When the reaction [C2H6N]* + Ru(PhEt)(Et-chd) → [C2H6N]Ru(PhEt)* + Et-chd (Ru(PhEt)(Et-chd) = (1-ethyl-1,4-cyclohexadiene)(ethylbenzene)ruthenium) at a full inhibitor layer of bis(dimethylamino)dimethylsilane (bound by SiMe2(NMe2)2 → SiC4H12N* + C2H6N*; 1.1 per nm²), less one molecule per cell, on clean TiN(100) (1.78 nm² cell) is calculated with r2SCAN+rVV10 (remark: not checked against measurements; from a constrained structure, not a true saddle; its electronic state is in doubt), the TS energy relative to separated reactants is 2.50 eV and the transition-state energy relative to the adsorbed state is 3.74 eV.
We ran ωB97M-V//r2SCAN+rVV10 on the reaction O-H* + HfCp2Me2 → O-Hf(C5H5)Me2* + CpH (HfCp2Me2 = bis(cyclopentadienyl)dimethylhafnium) at a full inhibitor layer of acetylacetone (enol) (bound by Hacac + OH* → C5H7O2* + H2O; 3.3 per nm²), less one molecule per cell, on a-HfO₂ with a surface OH coverage of 6.7 per nm² (1.19 nm² cell) (remark: not checked against measurements; from a constrained structure, not a true saddle; one patch of a glass that a learned potential made) and found that its TS energy relative to separated reactants is 3.61 eV, its transition-state energy relative to the adsorbed state is 4.34 eV and its change in transition-state energy on inhibition, inhibited minus uninhibited, most favourable site on each surface is 3.57 eV.
When the reaction Mo(CO)6 → MoC6O6(NH2)* (in which the surface's Si-N bond parts, with what it took from the surface in brackets) at a full inhibitor layer of benzotriazole (bound by benzotriazole + NH2* → C6H4N3* + NH3; 3.4 per nm²), less one molecule per cell, on amorphous Si3N4 with 4.3 NH2 and 4.3 NH per nm² (1.16 nm² cell) is calculated with ωB97M-V//r2SCAN+rVV10 (remark: not checked against measurements; from a constrained structure, not a true saddle; its edge-sharing tetrahedra may be unusually reactive; one patch of a glass that a learned potential made; the slab has a lower form), the TS energy relative to separated reactants is 3.18 eV, the transition-state energy relative to the adsorbed state is 3.96 eV and the change in transition-state energy on inhibition, inhibited minus uninhibited, most favourable site on each surface is 2.02 eV.
When the reaction Hf(NMe2)4 → C8H23HfN4* + H* (by C-H scission; Hf(NMe2)4 = tetrakis(dimethylamido)hafnium) at a full inhibitor layer of acetic acid (bound by AcOH → C2H3O2* + ½ H2; 7.6 per nm²) on bare Ru(0001) (1.57 nm² cell) is calculated with optB88-vdW//r2SCAN+rVV10 (remark: not checked against measurements; a higher saddle may lie on the way; the inhibitors move aside, over an unknown barrier), the TS energy relative to separated reactants is 2.21 eV, the transition-state energy relative to the adsorbed state is 2.98 eV and the change in transition-state energy on inhibition, inhibited minus uninhibited, most favourable site on each surface is 4.93 eV.
We ran rev-vdW-DF2//r2SCAN+rVV10 on the reaction Ru(EtCp)2 → C14H17Ru* + H* (by C-H scission; Ru(EtCp)2 = bis(ethylcyclopentadienyl)ruthenium) at a full inhibitor layer of butanal (bound by butanal → C4H7O* + ½ H2; 4.0 per nm²), less one molecule per cell, on clean W(110) (1.48 nm² cell) (remark: not checked against measurements) and found that its TS energy relative to separated reactants is -0.02 eV, its transition-state energy relative to the adsorbed state is 0.79 eV, its change in transition-state energy on inhibition, inhibited minus uninhibited, most favourable site on each surface is 3.43 eV and its energy change of reaction from isolated reactants to adsorbed products is -0.78 eV.
We ran optB88-vdW//r2SCAN+rVV10 on the reaction O-H* + HfCp(NMe2)3 → O-Hf(C5H5)(NMe2)2* + HNMe2 (HfCp(NMe2)3 = (cyclopentadienyl)tris(dimethylamido)hafnium) at a full inhibitor layer of methanesulfonic acid (bound by MeSO3H + OH* → CH3SO3* + H2O; 3.4 per nm²) on a-SiO₂ with a surface OH coverage of 4.1 per nm² (1.45 nm² cell) (remark: not checked against measurements; from a constrained structure, not a true saddle; one patch of a glass that a learned potential made; the slab has a lower form) and found that its TS energy relative to separated reactants is 1.17 eV, its transition-state energy relative to the adsorbed state is 2.16 eV and its change in transition-state energy on inhibition, inhibited minus uninhibited, most favourable site on each surface is 3.07 eV.
When the reaction O-H* + Ru(EtCp)2 → O-Ru(EtCp)* + EtCpH (Ru(EtCp)2 = bis(ethylcyclopentadienyl)ruthenium) at a full inhibitor layer of butylphosphonic acid (bound by BuPO3H2 + OH* → PC4H10O3* + H2O; 5.4 per nm²) on amorphous Al2O3 with 7.2 OH per nm² (1.11 nm² cell) is calculated with optB88-vdW//r2SCAN+rVV10 (remark: not checked against measurements; from a constrained structure, not a true saddle; one patch of a glass that a learned potential made; the reference layer relaxed to a lower form; the slab has a lower form), the TS energy relative to separated reactants is 11.61 eV, the transition-state energy relative to the adsorbed state is 12.60 eV and the change in transition-state energy on inhibition, inhibited minus uninhibited, most favourable site on each surface is 11.08 eV.
We ran r2SCAN+rVV10 on the reaction Hf(NMe2)4 → Hf(NMe2)3* + NMe2* (Hf(NMe2)4 = tetrakis(dimethylamido)hafnium) at a full inhibitor layer of bis(dimethylamino)dimethylsilane (bound by SiMe2(NMe2)2 → SiC6H17N2* + ½ H2; 2.0 per nm²) on bare Mo(110) (1.54 nm² cell) (remark: not checked against measurements; from a constrained structure, not a true saddle; the inhibitors move aside, over an unknown barrier) and found that its TS energy relative to separated reactants is 3.14 eV, its transition-state energy relative to the adsorbed state is 3.82 eV and its change in transition-state energy on inhibition, inhibited minus uninhibited, most favourable site on each surface is 6.34 eV.
When the reaction O-H* + HfCl4 → O-HfCl3* + HCl at a full inhibitor layer of acetic acid (bound by AcOH + OH* → C2H3O2* + H2O; 5.7 per nm²), less one molecule per cell, on Co native oxide surface model: wurtzite CoO(0001), 5.7 OH/nm², all bridging (1.40 nm² cell) is calculated with r2SCAN+rVV10 (remark: not checked against measurements; from a constrained structure, not a true saddle; the products lie above the transition state), the TS energy relative to separated reactants is -1.39 eV and the change in transition-state energy on inhibition, inhibited minus uninhibited, most favourable site on each surface is 1.12 eV.
We ran rev-vdW-DF2//r2SCAN+rVV10 on the reaction C4H9S* + H2 → BuSH + H* at a full inhibitor layer of butanethiol (bound by BuSH → C4H9S* + ½ H2; 6.1 per nm²) on clean Cu(111) (1.48 nm² cell) (remark: r2SCAN+rVV10 missed its lab check on layers' densities and losses; a higher saddle may lie on the way) and found that its TS energy relative to separated reactants is 1.17 eV and its largest step barrier relative to a minimum on the path is 0.80 eV.
When the reaction Si-C + H2O → Si-OH + H-C of one molecule with one Si-C bond in amorphous SiOCN with 11% H (modelled as Si40O40N18C10H14) (mean over 3 typical bonds) is calculated with rev-vdW-DF2 on r2SCAN+rVV10 geometries (remark: barely checked against measurements; the glass is a bond-switching model; probably about 0.2 eV too low, to judge by coupled cluster on molecules), the ΔE‡ (relative to the separated gas molecule and glass) is 1.68 eV and the E_act with respect to the molecule's most favorable state next to the bond is 2.14 eV.